splitting of an acac ligand from adsorbed Cu(acac)2, giving adsorbed Cu(acac) and co-adsorbed acac, on the Al-terminated (001) surface of θ-CuAl2 precovered with 1.6 CH3CH(CH2)CH3 per square nanometre, 1.83 nm² cell, acac: acetylacetonate
functional: rev-vdW-DF2
remark: this method missed its lab check on clean surfaces' barriers; the surface itself rearranges; counts from the reactant's rearranged layer
apparent activation barrier, referenced to the gas-phase reactant: -4.89 eV